Crystal, Symmetry, System, Method, Minimum Ar-Al distance [Å], Minimum Ar-Ru distance [Å], Ar–vacancy distance (vacancy on the nearest ideal Ru site) [Å]
RuAl, Pm-3m, "Ar trapped at a vacancy of Ru, Ar next to 8 Al and 6 Ru", r2SCAN, 2.80, 2.99, 0.00